Computed values

When ATO-type GaPO4 with Cd and a proton is calculated with PBE-D4, the NH$_3$ binding strength is 124 kJ/mol, the H$_2$O binding strength is 68.2 kJ/mol, the ρ$_{calc}$ is 3.04 g cm⁻³ and the maximum free sphere diameter D$_f$ is 3.6 angstrom.